First-principles data

1. Nb2PtLi3 (space group No. 25), keeping the Nb2PtPd3 lattice: WC electronic density of states near the Fermi level (within about 0.2 eV) 0.674 states/eV per atom
2. Ca2PdAu3In2 (space group No. 156), ε_biax = +2% in the (0001) plane: HSE06 electronic density of states near the Fermi level (within about 0.2 eV) 0.355 states/eV per atom
3. CrB-type ScSi, at a pressure of 8 GPa: PBEsol electronic density of states near the Fermi level (within about 0.2 eV) 0.499 states/eV per atom, avg. Fermi velocity vF 4.423 10⁵ m/s
4. La2Ru3CoIn4 (space group P-4m2): r2SCAN electronic density of states near the Fermi level (within about 0.2 eV) 0.638 states/eV per atom
5. MnFeGe (space group No. 59), at a pressure of 6 GPa: HSE06 electronic density of states near the Fermi level (within about 0.2 eV) 0.406 states/eV per atom, spin polarization around the Fermi energy -24.33 %, maximum site-projected spin moment 4.018 Bohr magnetons
6. Ba2Zn7Cd (space group P-4m2): r²SCAN-L electronic density of states near the Fermi level (within about 0.2 eV) 0.708 states/eV per atom
7. Ti3Ru2Al (space group No. 123), keeping the Ti3Cu2Al lattice: LDA (VWN) electronic density of states near the Fermi level (within about 0.2 eV) 0.856 states/eV per atom
8. Sc2C (space group No. 164), ε_biax = -2.25% in the (0001) plane: PBEsol electronic density of states near the Fermi level (within about 0.2 eV) 0.828 states/eV per atom, avg. Fermi velocity vF 2.213 10⁵ m/s, energy difference ΔE with respect to the unstrained lattice 15.06 meV per atom, direction-averaged in-plane stress σip (positive for tension) -6.084 GPa
9. Ca2Li5Al2 (space group No. 123): optB88-vdW (remark: doubtful) electronic density of states near the Fermi level (within about 0.2 eV) 0.513 states/eV per atom
10. VRuFeIn (space group No. 216), keeping the TaRuFeIn lattice: LDA electronic density of states near the Fermi level (within about 0.2 eV) 0.372 states/eV per atom, avg. Fermi velocity vF 2.011 10⁵ m/s, maximum site-projected spin moment 0.000 Bohr magnetons
11. AsAl3N3Sb (space group No. 8), keeping the InAl3N3Sb lattice: optB88-vdW electronic density of states near the Fermi level (within about 0.2 eV) 0.114 states/eV per atom
12. Ba4CoAu (space group C2/m): PBEsol (remark: doubtful: the average over energy may be far from the value at the Fermi level itself, and can even change the other way) electronic density of states near the Fermi level (within about 0.2 eV) 0.628 states/eV per atom